Simulation summary

1. Ag₂Cu₂Cl₇ [P1̄]: r2SCAN+U+rVV10 formation energy per atom -0.57 eV per atom
2. Dy₃NS₃ [Pnma]: r²SCAN me* along b 0.26 mₑ, electron mass parallel to the c-axis 0.90 mₑ, electron effective mass along a 1.2 mₑ